DFT results

* surface dissociation step AlH2Cl* + * → AlHCl* + H* on Al/Rh-terminated RhAl(110): rev-vdW-DF2 (remark: this method puts whole depositions too far uphill; a bond is so stretched that an adsorbate may be little more than its pieces) ΔE of reaction with adsorbates at infinite separation -0.17 eV